With HSE06-D3(BJ)//r2SCAN+rVV10, we obtain for the reaction O-H* + Ru(EtCp)2 → O-Ru(EtCp)* + EtCpH (Ru(EtCp)2 = bis(ethylcyclopentadienyl)ruthenium) at a full inhibitor layer of acetylacetone (enol) (bound by Hacac + OH* → C5H7O2* + H2O; 3.6 per nm²) on amorphous Al2O3 film surface with an areal OH density of 7.2/nm² (1.11 nm² cell) (remark: not checked against measurements; from a constrained structure, not a true saddle; one patch of a glass that a learned potential made; the slab has a lower form) a transition-state energy referenced to the reactants at infinite separation of 4.35 eV and a change in transition-state energy due to the inhibitor (inhibited − uninhibited, most favorable site on each) of 3.39 eV.
With rev-vdW-DF2//r2SCAN+rVV10, we obtain for the reaction O-[C2H6ClSi]* + HfCl4 → O-HfCl3* + [C2H6ClSi]Cl at a full inhibitor layer of dichlorodimethylsilane (bound by SiMe2Cl2 + H* → SiC2H6Cl* + HCl; 2.8 per nm²) on amorphous SiO2 film surface with an areal OH density of 4.1/nm² (1.45 nm² cell) (remark: not checked against measurements; one patch of a glass that a learned potential made; the slab has a lower form) a transition-state energy referenced to the reactants at infinite separation of 1.52 eV, a surface reaction barrier starting from the adsorbed state of 1.89 eV, a ΔE, separated reactants → adsorbed products of 0.23 eV and a reaction energy to the fully separated products, referenced to the separated reactants of 0.37 eV.